DFT results

r2SCAN predicts that Ag2MnSi (space group Fm-3m) has a magnetic moment of 1.1 μB/atom.

Experiment gives unstrained Ni3Al (L12, Pm-3m) a saturation moment per atom of 0.0575 μB. PBEsol gives gamma′-Ni3Al (space group No. 221) (+1.6% axial strain in the [001] direction) a magnetic moment of 0.2 μB/atom.